## wurtzite AlN [#186], Zr substituting for Al neighboring a N-site vacancy, charge -1, spin 1/2, about Cs symmetry, nucleus: N with 4 Al at 1.85 to 1.94 Å, 3.71 Å from the atom with the most spin, mean of 2 alike
r2SCAN on HSE06 geometries results
¹⁴N quadrupole coupling constant e²qQ/h: -0.12 MHz
net spin within the atom's Voronoi cell: 0.008 electrons

## hexagonal BN, Mg substituting for B neighboring Si substituting for B, at the measured lattice, charge +1, spin 1/2, about C1 symmetry, nucleus: N with 3 B at 1.43 to 1.45 Å, 2.39 Å from the atom with the most spin
r2SCAN on HSE06 geometries results
¹⁴N quadrupole coupling constant e²qQ/h: 0.24 MHz
net spin within the atom's Voronoi cell: 0.046 electrons